Simulation summary

## bare Mo(110), surface Mo atom (bonded to H and 10 Mo; level with the adsorbate-free surface's top heavy atom) beside reacted AlHMe2 (split into CH3Al (on Mo), H (on Mo) and CH3 (on Mo)), coverage 0.89 per nm²
r2SCAN+rVV10 results
remark: other products may be lower
r(Mo-H): 2.02 angstrom
min. Mo-Mo bond distance: 2.65 angstrom
longest Mo-Mo bond distance: 3.17 angstrom